{"formula": "SnCdCu2S2Se2", "sg": "#42", "case": "substitutional Bi impurity at the Sn site, 1 in 4", "xc": "optB86b-vdW", "remark": "doubtful", "net spin moment of the cell [μB]": 0.011, "largest spin moment on one atom [μB]": 0.001}
{"formula": "Al3Ga4InSb8", "sg": "#8", "case": "substitutional Se impurity at the Sb site (site 2 of 8), 1 in 24", "xc": "DFT-PBEsol", "remark": "doubtful", "substitution energy [eV]": -0.6}
{"formula": "Ca5As4P4", "sg": "C2/m", "case": "(010) surface, 6.0 Å film", "xc": "HISS", "theoretical band gap [eV]": 2.0}
{"formula": "Ta2Ni3", "sg": "P4/nmm", "case": "(110) surface, 8.9 Å film", "xc": "EAM (force field)", "surface energy [J/m2]": 2.0}